{"compound": "fluorinated m-ZrO2(-111) with 18.0 F/nm²", "system": "reaction Zr(SCH3)3* + F* + CH3SH(g) → Zr(SCH3)4* + HF(g) at a top Zr atom (originally bonded to 6 F; already out on the surface, 6.4 Å from its lattice site), on a reconstructed surface, cell area 1.33 nm²", "method": "ωB97M-V//r²SCAN+rVV10", "remark": "not checked against measurements; a state may be metastable; includes a rearrangement of the surface; the surface has many rebuilt forms, and lower ones may exist; the surface is metastable, as it has a lower form", "ΔE_rxn for the ligand-uptake step [eV]": 0.80}
{"compound": "hydroxylated α-Al2O3(0001) surface with 15.3 bridging OH groups per nm²", "system": "band of the Al-O stretch of OH bonded to two Al (mixed with the bend of OH bonded to two Al; one mode per cell) at the reacting site after the step O-H* + SiPh(OMe)3 → O-SiPh(OMe)2* + MeOH, 1.4 nm² surface cell", "method": "PBEsol", "remark": "the product may have lower forms", "average length of the bonds undergoing the stretching vibration [Å]": 1.815}
{"compound": "SiHN(C(CH3)(NCH3))(CH3) adsorbed on Ni/Si-terminated NiSi(010) (axes b < a < c)", "method": "optB88-vdW//rev-vdW-DF2", "remark": "the same calculation in rev-vdW-DF2 missed its lab check", "formation energy ΔEf with respect to gaseous CH4, NH3, SiH4 and H2 [eV]": 1.90}
{"compound": "gaseous MgS", "system": "name: magnesium monosulfide", "method": "binary-encounter-Bethe (BEB) theory on G0W0 levels//ωB97X-D3(BJ)", "remark": "this method missed its lab check", "total electron ionization (EI) cross-section maximum [Å²]": 10.3}